First-principles data

Crystal  Method  Remark  Work of separation per unit area [J/m^2]
(112̄3) twin plane in WC-type WC  RPBE  not checked against measurements  4.23
Σ3 (11 11 1̄)/(115)[11̄0] asymmetric tilt grain boundary in fcc Al  RPBE  not checked against measurements  1.52
fcc Rh asymmetric tilt GB (Σ = 5, boundary planes (430) and (100), tilt axis [001])  RPBE  not checked against measurements  2.95
(338)[11̄0] symmetrical tilt grain boundary in C11b WSi₂  GGA-PBEsol  not checked against measurements; a lower structure may exist  3.66